First-principles data

At the rigid-ion Morse (force field) level, ZnMg₃O₄ (#221) shows an energy of mixing from ZnO and MgO in the Fm-3m structure of 2.529 meV/atom.